Calculated properties

Formula, System, Theory, Result
isolated system of one neutral arsenic atom and one neutral lanthanum atom, most stable electronic state found, scalar-relativistic r2SCAN, energy spacing of the two most stable electronic configurations identified at an interatomic distance of 0.5 Å 0.56 eV; energy spacing of the two most stable electronic configurations identified at an interatomic distance of 0.7 Å 0.09 eV; energy spacing of the two most stable electronic configurations identified at an interatomic distance of 0.8 Å 0.61 eV; energy spacing of the two most stable electronic configurations identified at an interatomic distance of 0.9 Å 0.77 eV; energy spacing of the two most stable electronic configurations identified at an interatomic distance of 1 Å 0.74 eV; energy spacing of the two most stable electronic configurations identified at an interatomic distance of 1.1 Å 0.67 eV
isolated system of one neutral copper atom and one neutral antimony atom, most stable electronic state found, scalar-relativistic r2SCAN, energy spacing of the two most stable electronic configurations identified at an interatomic distance of 0.3 Å 0.95 eV; energy spacing of the two most stable electronic configurations identified at an interatomic distance of 0.35 Å 0.89 eV; energy spacing of the two most stable electronic configurations identified at an interatomic distance of 0.4 Å 0.08 eV; energy spacing of the two most stable electronic configurations identified at an interatomic distance of 1 Å 0.27 eV; energy spacing of the two most stable electronic configurations identified at an interatomic distance of 1.1 Å 0.34 eV; energy spacing of the two most stable electronic configurations identified at an interatomic distance of 1.2 Å 0.41 eV
pair of neutral Zr atoms in vacuum, most stable electronic state found, scalar-relativistic r2SCAN, energy spacing of the two most stable electronic configurations identified at an interatomic distance of 0.3 Å 0.83 eV; energy spacing of the two most stable electronic configurations identified at an interatomic distance of 0.4 Å 0.21 eV; energy spacing of the two most stable electronic configurations identified at an interatomic distance of 1 Å 0.33 eV; energy spacing of the two most stable electronic configurations identified at an interatomic distance of 1.2 Å 0.01 eV; energy spacing of the two most stable electronic configurations identified at an interatomic distance of 1.3 Å 0.16 eV; energy spacing of the two most stable electronic configurations identified at an interatomic distance of 1.4 Å 0.56 eV
isolated system of one neutral carbon atom and one neutral silver atom, most stable electronic state found, scalar-relativistic r2SCAN, energy spacing of the two most stable electronic configurations identified at an interatomic distance of 1 Å 0.01 eV; energy spacing of the two most stable electronic configurations identified at an interatomic distance of 1.1 Å 0.13 eV; energy spacing of the two most stable electronic configurations identified at an interatomic distance of 1.2 Å 0.21 eV; energy spacing of the two most stable electronic configurations identified at an interatomic distance of 1.3 Å 0.25 eV; energy spacing of the two most stable electronic configurations identified at an interatomic distance of 1.4 Å 0.25 eV; energy spacing of the two most stable electronic configurations identified at an interatomic distance of 1.5 Å 0.25 eV
isolated system of one neutral rhenium atom and one neutral gold atom, most stable electronic state found, scalar-relativistic r2SCAN, energy spacing of the two most stable electronic configurations identified at an interatomic distance of 1.1 Å 0.25 eV; energy spacing of the two most stable electronic configurations identified at an interatomic distance of 1.2 Å 0.13 eV; energy spacing of the two most stable electronic configurations identified at an interatomic distance of 1.3 Å 0.27 eV; energy spacing of the two most stable electronic configurations identified at an interatomic distance of 1.5 Å 0.01 eV; energy spacing of the two most stable electronic configurations identified at an interatomic distance of 1.6 Å 0.30 eV; energy spacing of the two most stable electronic configurations identified at an interatomic distance of 1.8 Å 0.04 eV
isolated system of one neutral nitrogen atom and one neutral technetium atom, most stable electronic state found, scalar-relativistic r2SCAN, energy spacing of the two most stable electronic configurations identified at an interatomic distance of 1.3 Å 0.34 eV; energy spacing of the two most stable electronic configurations identified at an interatomic distance of 1.4 Å 0.37 eV
an isolated pair of neutral Be and Ne atoms, lowest electronic state found, scalar-relativistic r2SCAN, energy spacing of the two most stable electronic configurations identified at an interatomic distance of 0.25 Å 0.29 eV; energy spacing of the two most stable electronic configurations identified at an interatomic distance of 0.3 Å 0.44 eV; energy spacing of the two most stable electronic configurations identified at an interatomic distance of 0.35 Å 0.50 eV; energy spacing of the two most stable electronic configurations identified at an interatomic distance of 0.4 Å 0.81 eV; energy spacing of the two most stable electronic configurations identified at an interatomic distance of 0.45 Å 0.68 eV
isolated system of one neutral arsenic atom and one neutral rhodium atom, most stable electronic state found, scalar-relativistic r2SCAN, energy spacing of the two most stable electronic configurations identified at an interatomic distance of 1.6 Å 0.44 eV; energy spacing of the two most stable electronic configurations identified at an interatomic distance of 1.8 Å 0.31 eV; energy spacing of the two most stable electronic configurations identified at an interatomic distance of 2 Å 0.08 eV